Calculated properties

hexagonal diamond silicon(10-10) slab [P6_3/mmc, no. 194], H-terminated 16.7 Å slab
functional: GGA-PBEsol
E_vac − E_CBM: 3.90 eV

SnMgO2(010) slab [P2_1/m, no. 11], t_film = 7.0 Å
functional: DFT-LDA
E_vac − E_CBM: 3.21 eV

W2SSe3 [Pmn2_1, no. 31], 2D slab, 3L
functional: HSE06@PBE
remark: doubtful
E_vac − E_CBM: 4.02 eV

Al3AsSb2 [Imm2], (010) surface, 19.0 Å film
functional: DFT-LDA
E_vac − E_CBM: 4.56 eV

chalcopyrite silver gallium sulfide(110) slab [I-42d, no. 122], t_film = 6.1 Å
functional: PBE+D3(BJ)
E_vac − E_CBM: 4.10 eV

In2GaAl3P3As3(010) slab [Cm, no. 8], t_film = 18.2 Å
functional: r²SCAN
E_vac − E_CBM: 4.04 eV

Bi3Sb3Se3Te2S4, 2D slab
functional: GGA-PBEsol
E_vac − E_CBM: 4.89 eV

HfSn4S10 [C2/m, no. 12], 2D slab, 2L
functional: optB88-vdW
remark: doubtful: the k-mesh, or the interpolation on it, may be too coarse
E_vac − E_CBM: 5.91 eV